* pristine TiN(100), reaction LaCp3 → C15H14La* + H* (by C-H scission, on the surface's metal atoms; LaCp3 = tris(cyclopentadienyl)lanthanum), 1.16 nm² cell, gas at 10 Pa: transition-state theory on r²SCAN+rVV10 (remark: this method missed its lab check on sticking probabilities; assumes that the H is carried off) log10 of the net turnover frequency in s⁻¹ at 150 °C, neglecting competing reactions 1.5, log10 of the net turnover frequency in s⁻¹ at 250 °C, neglecting competing reactions 1.3, log10 of the net turnover frequency in s⁻¹ at 350 °C, neglecting competing reactions 0.9, log10 of the net turnover frequency in s⁻¹ at 450 °C, neglecting competing reactions 0.7
* bare W(110), reaction HfCl4 → HfCl3* + Cl* at a full inhibitor layer of 1-octanethiol (bound by OctSH → C8H17S* + ½ H2; 6.1 per nm²), less one molecule per cell,, 1.48 nm² cell, gas at 10 Pa: transition-state theory on r²SCAN+rVV10 (remark: not checked against measurements; from a constrained structure, not a true saddle; the inhibitors move aside, over an unknown barrier; the product can fall back, so it assumes a further step that takes 1 s; the top may be a constrained point on the way into the layer; with estimated vibrations) log10 of the net turnover frequency in s⁻¹ at 150 °C, neglecting competing reactions -11.6, log10 of the net turnover frequency in s⁻¹ at 250 °C, neglecting competing reactions -10.1, log10 of the net turnover frequency in s⁻¹ at 350 °C, neglecting competing reactions -10.6
* clean (10-10) facet of Ru, reaction Hf(NMe2)4 → Hf(NMe2)3* + NMe2* (Hf(NMe2)4 = tetrakis(dimethylamido)hafnium), 0.92 nm² cell, gas at 10 Pa: transition-state theory on r²SCAN+rVV10 (remark: this method missed its lab check on sticking probabilities; crowded by its periodic images; its electronic state is in doubt; r2SCAN+rVV10's magnetism here may be an artefact; the product can fall back, so it assumes a further step that takes 1 s; with estimated vibrations) log10 of the net turnover frequency in s⁻¹ at 150 °C, neglecting competing reactions 0.2, log10 of the net turnover frequency in s⁻¹ at 250 °C, neglecting competing reactions 0.2, log10 of the net turnover frequency in s⁻¹ at 350 °C, neglecting competing reactions 0.1, log10 of the net turnover frequency in s⁻¹ at 450 °C, neglecting competing reactions 0.1
* amorphous Si3N4 with 4.3 NH2 and 4.3 NH per nm², carrying the product of CoCp(CO)2 → Co(C5H5)(CO)* + CO, reaction Co(C5H5)(CO)* + H2 → CoH(C5H5)(CO)* + H* (with that H on an atom that held the fragment), 1.16 nm² cell, gas at 10 Pa: transition-state theory on HSE06-D3(BJ)//r²SCAN+rVV10 (remark: not checked against measurements; a spin crossing wasn't calculated; from a constrained structure, not a true saddle; its edge-sharing tetrahedra may be unusually reactive; its electronic state is in doubt; one patch of a glass that a learned potential made; other bonds change too; the path runs on past a lower product; the precursor's own reaction is doubtful; the product can fall back, so it assumes a further step that takes 1 s; the slab has a lower form; with estimated vibrations) log10 of the net turnover frequency in s⁻¹ at 150 °C, neglecting competing reactions -13.6, log10 of the net turnover frequency in s⁻¹ at 250 °C, neglecting competing reactions -13.0, log10 of the net turnover frequency in s⁻¹ at 350 °C, neglecting competing reactions -12.6, log10 of the net turnover frequency in s⁻¹ at 450 °C, neglecting competing reactions -12.3